Calculations on Sc on Si's site next to a vacancy of C in 4H-SiC (P63mc) (4H polytype, charge -2, spin 1/2, on the hexagonal site of C and the quasi-cubic site of Si, about Cs symmetry, nucleus: C with 4 Si at 1.88 to 1.95 Å, 3.4 Å from the atom with the most spin, mean of 2 alike) with PBEsol on HSE06 geometries yield an isotropic ¹³C hyperfine coupling constant of 53.1 MHz, a b(¹³C) (where A∥ = a + 2b) of 5.68 MHz and a Voronoi atomic spin population ρ of 0.070 electrons.
With DD-PBE0 on HSE06 geometries, we obtain for a nearest-neighbor O_{C}–S_{C} pair in cubic diamond (C) (charge +1, spin 1/2, about Cs symmetry, nucleus: C with 4 C at 1.54 to 1.55 Å, 2.51 Å from the atom with the most spin, mean of 2 alike) an isotropic ¹³C hyperfine coupling constant of 14.9 MHz, a b(¹³C) (where A∥ = a + 2b) of 1.44 MHz and a Voronoi atomic spin population ρ of 0.010 electrons.